According to r²SCAN, MoSi2 (C11b), (114)[1-10] symmetric tilt GB, Cl on Mo site (segregation site: most open Mo, boundary area per solute atom = 0.81 nm²) (remark: not checked against measurements; the solute relaxes over 1 Å off that site) has a bulk-to-segregation-site energy difference for the solute, substitutional in bulk MoSi2 as reference (negative = exothermic segregation) of -2.34 eV.